Computed values

* ZrPtSi (F-43m), on the lattice of TiPtSi: DFT-r2SCAN wavenumber of the lowest-lying optical phonon at the Brillouin zone centre (negative if imaginary) 261.1 1/cm
* Cs2Sn4Cl5Br5 (Cm, #8): DFT-PBE wavenumber of the lowest-lying optical phonon at the Brillouin zone centre (negative if imaginary) 26.83 1/cm
* β-SbO2 (C2/c): DFT-PBEsol wavenumber of the lowest-lying optical phonon at the Brillouin zone centre (negative if imaginary) 82.49 1/cm
* ScAu2 (Fd-3m, #227): SevenNet-l3i5 (machine-learned potential) wavenumber of the lowest-lying optical phonon at the Brillouin zone centre (negative if imaginary) -59.40 1/cm
* Ga5P3As2 (R3m, #160): PET-OMat-S (machine-learned potential) wavenumber of the lowest-lying optical phonon at the Brillouin zone centre (negative if imaginary) 46.76 1/cm
* ZrN (P6_3/mmc, #194), on the lattice of NbN: DFT-PBEsol wavenumber of the lowest-lying optical phonon at the Brillouin zone centre (negative if imaginary) 220.1 1/cm
* Na2O (Pn-3m, #224): DFT-r2SCAN wavenumber of the lowest-lying optical phonon at the Brillouin zone centre (negative if imaginary) -43.66 1/cm
* Cu6CdCl8 (Fm-3m): PET-MAD-S 1.6 (machine-learned potential) wavenumber of the lowest-lying optical phonon at the Brillouin zone centre (negative if imaginary) -75.91 1/cm
* SrHfO3 (Imma): DFT-PBE wavenumber of the lowest-lying optical phonon at the Brillouin zone centre (negative if imaginary) 72.51 1/cm, average high-frequency dielectric constant 4.361, isotropically averaged refractive index n(λ → ∞) 2.088
* Ag2Al2Se3Te (C2): PET-MAD-S 1.6+D3(BJ) (machine-learned potential) wavenumber of the lowest-lying optical phonon at the Brillouin zone centre (negative if imaginary) 26.35 1/cm
* WS2, ultrathin sheet, -0.75% biaxial strain in its plane: GFN1-xTB (tight binding) wavenumber of the lowest-lying optical phonon at the Brillouin zone centre (negative if imaginary) 310.9 1/cm
* A15 Cr3Si: DFT-r2SCAN wavenumber of the lowest-lying optical phonon at the Brillouin zone centre (negative if imaginary) 221.6 1/cm